DFT results

We ran r2SCAN+rVV10 on a substrate-free ZrO2 film 8 cation layers thick, cut parallel to the (010) plane of the non-polar Pbcn crystal (indexed on a 5.0 × 5.6 × 5.2 Å cell, bare) (remark: not checked against measurements; the Pbcn crystal isn't quite a minimum; it may have no barrier to the lower form; only metastable) and found that its surface energy σ (mean of both faces) is 2.83 J/m2, its relative energy ΔE referenced to monoclinic P21/c bulk is 718.1 meV per cation and its relative energy (vs. this slab's lowest-energy structure found) is 314 meV per cation. When a single adatom of Sn at a step of type A (square microfacet) on Ti(0001) is calculated with RPBE (remark: the same calculation in r2SCAN+rVV10 missed its lab check on metal adatoms), the adsorption energy at the step foot, relative to the free atom (negative = bound) is -4.269 eV. We ran r2SCAN+rVV10 on a gain peak (mostly the bend of OH bonded to Hf and Si) in the infrared difference spectrum (after less before, reacting groups only, field normal to the surface, 20 cm-1 line width) of the step O-H* + HfCl4 → O-HfCl3* + HCl on α-quartz SiO2(0001) with 9.7 geminal silanols per nm² (1.4 nm² cell) (remark: such values missed their lab check in r2SCAN+rVV10; the product may have lower forms) and found that its harmonic vibrational frequency is 1187 cm⁻¹. When the reaction Ir(CH2CHCHCH2)(Cp)* → Ir(CH2CHCHCH2)* + (Cp)* on Ir(211) precovered with 7.7 CO per nm² (1.82 nm² cell) is calculated with optB88-vdW//rev-vdW-DF2 (remark: the same calculation in rev-vdW-DF2 missed its lab check on clean surfaces' barriers; the barrier may be too high, as the path starts above the reactants' lowest state; the clean surface was searched harder than the layer; DFT didn't follow the whole path; the clean surface's value is doubtful; it binds differently on the clean surface), the transition-state energy relative to that on the clean surface, both referenced to the gas phase is 3.45 eV. We ran r2SCAN+rVV10 on the band of the rock of CH3 bonded to C (the 3rd highest in wavenumber of 4 such; 2 modes per cell) at the reacting site before the step ZnEt* → Zn* + Et* (earlier: ZnEt2 dissociates at its bond to Et) on adsorbate-free Ru(0001) (1.0 nm² cell) (remark: such values missed their lab check in r2SCAN+rVV10) and found that its intensity-weighted mean harmonic frequency is 994 cm⁻¹ and its harmonic frequency with H replaced by D is 752 cm⁻¹. When H interstitial at the (112)[1-10] symmetric tilt GB in θ-CuAl2 (one solute atom per 0.83 nm²) is calculated with DFT-PBEsol (remark: not checked against measurements; the fracture surfaces are metastable), the Rice-Wang change in work of separation per solute atom, solute at its most stable site on either fracture surface (negative if embrittling) is -0.70 eV. We ran DFT (r2SCAN) on an In dangling bond with two As and two O back-bonds close to the interface between Al2O3 and the In-terminated InAs(001) surface (1.0 Å into the InAs from interface 1, the upper cation-terminated (001) face of InAs against Al2O3, total charge 0, reaction: In• + H2O → In-OH + H) (remark: one path at one site in one model; the released atom ends up bonded, not free; the climb out of an intermediate well exceeds this barrier; more than one step, with one saddle converged; not checked against measurements) and found that its barrier height for the reverse reaction is 0.04 eV. We ran r2SCAN+rVV10 on the etch step *Ga + *NH2 + HCl(g) + H2O(g) → *Ga-Cl + H2O(g) + NH3(g) (HCl turning NH2 into NH3, with H2O as the proton's relay) on GaN(10-10) with each topmost Ga capped by one NH2 and each topmost N by one H (0.99 nm² cell) and found that its zero-point contribution to the pre-reaction co-adsorption energy of the two molecules is 0.10 eV and its zero-point contribution to ΔE_rxn from separated reactants to separated products is 0.07 eV.